Calculated properties

Task: estimate the PBEsol result for Ti4CrN4 in I4/m, tetragonal (+1.2% (001) biaxial strain).
Answer: theoretical band gap 0.00 eV

Task: estimate the mBJ result for LaCdPSe in R-3m.
Answer: theoretical band gap 1.52 eV

Q: What does HSE06 give for Mn2Cd5Ga in Pbam, orthorhombic (fixed Mn2Zn5Ga cell)?
A: The theoretical band gap is 0.00 eV.

Q: What does HSE12s give for KHgH3 in Pm-3m, cubic?
A: The theoretical band gap is 0.00 eV.